Calculated properties

Compound & System & Theory & Remark & Result \\
\hline
P vacancy near the Al$_2$O$_3$/InP(001) (In-terminated) interface & 2.0 Å into the InP from interface 1, its upper cation-terminated (001) face against Al$_2$O$_3$ & HISS & one site in one model; one charge is only metastable; includes a wider rearrangement of the stack; the same calculation in HSE06 missed its lab check & defect transition level (+2/+1) above E$_V$ of InP -0.46 eV \\
a P vacancy near the interface of HfO2 on In-terminated InP(001) & 2.0 Å into the InP from interface 2, the lower cation-terminated (001) face of InP against HfO2, at a site bonded to 4 In & TASK & one site in one model; a metastable level in HSE06; the same calculation in HSE06 missed its lab check & defect transition level (+3/+2) above E$_V$ of InP 0.40 eV \\